First-principles data

compound & space group & system & method & remark & result & lab value \\
\hline
Zn$_{2}$TiO$_{4}$ & P4$_{3}$22 & Zn vacancy diffusion, ion charge: 2, path: the easiest & r²SCAN on a learned potential's paths & - & migration barrier E$_{m}$ 0.18 eV & - \\
AlN & - & Ga migration by the vacancy mechanism, wurtzite, on Al's site, paired with a vacancy of Al, charge -3 & DFT-r2SCAN & this method missed its lab check & E$_{m}$ in the (0 0 1) plane 2.22 eV & - \\
Cu & Fm-3m & Ag migration by the vacancy mechanism, fcc, on Cu's site, paired with a vacancy of Cu & DFT-r2SCAN & - & migration barrier for 3D diffusion 0.81 eV; energy at the top of the highest solute-atom jump 0.62 eV; diffusion activation energy 1.82 eV; vacancy formation energy 1.18 eV; impurity-vacancy binding energy (positive for attraction) 0.16 eV & Cu (Fm-3m): activation energy of diffusion 47 kcal/mol, or 2.04 eV (for Ag) \\
CdZn$_{4}$Se$_{5}$ & R3m & migration of the Se interstitial, path: the easiest & HSE06 on a learned potential's paths & - & migration barrier E$_{m}$ 0.26 eV & - \\
corundum Al$_{2}$O$_{3}$ & - & migration of the Pd interstitial, neutral & DFT-r2SCAN & this method missed its lab check & E$_{m}$ in the (0 0 1) plane 1.61 eV & - \\
GaSb & - & migration of the Cl interstitial, -1 charge state & DFT-HSE06 & - & migration barrier for 3D diffusion 1.09 eV & - \\
GeO2 & P3121 & Br migration by the interstitial mechanism, α-quartz, charge +1 & DFT-r2SCAN & - & migration barrier E$_{m}$ in the [0 0 1] direction 1.00 eV; 3D migration energy E$_{m}$ (upper bound) 1.57 eV & - \\
Ge & Fd-3m & As migration by the interstitial mechanism, diamond-cubic, charge 0, unpaired electrons: 1 & DFT-r2SCAN & - & migration barrier for 3D diffusion 0.09 eV & - \\
bixbyite In$_{2}$O$_{3}$ & Ia$\bar{3}$ & migration of the Zr interstitial, +4 charge state & DFT-r2SCAN & In r2SCAN a form with the displaced host atom further from the guest, or the host further rearranged, lies up to 0.8 eV below the lowest compact form; The lowest form's or the saddle's largest moves, in the smaller cell and then in HSE06, add up to over 0.8 Å, so HSE06's value is less sure & migration barrier for 3D diffusion 1.69 eV & - \\
ordered zinc blende SiGe & - & migration of the Ca interstitial, +2 charge state & RPA+ on HSE06's orbitals & - & activation energy for 3D migration 1.58 eV & - \\
orthorhombic Si$_{2}$N$_{2}$O & - & migration of the H interstitial, -1 charge state & DFT-r2SCAN & this method missed its lab check & activation energy for migration along [0 1 0] 0.92 eV & - \\
zinc blende ZnS & F$\bar{4}$3m & migration of the Ga interstitial, +1 charge state & DFT-r2SCAN & - & migration barrier for 3D diffusion 0.35 eV & - \\
GaAs & - & migration of the P interstitial, +1 charge state & DFT-r2SCAN & - & migration barrier for 3D diffusion 0.65 eV & - \\
pabstite (BaSnSi3O9) & - & migration of the Ba vacancy, ion charge: 2, path: the easiest & r²SCAN on a learned potential's paths & - & migration barrier E$_{m}$ 1.66 eV & - \\
bulk 2H-MoS$_{2}$ & - & migration of the Pd interstitial, neutral & DFT-HSE06 & this method missed its lab check & E$_{m}$ in the (0 0 1) plane 0.59 eV & - \\
ZnSe & - & migration of the Hf interstitial, +2 charge state & DFT-r2SCAN & this method missed its lab check & activation energy for 3D migration 0.73 eV & - \\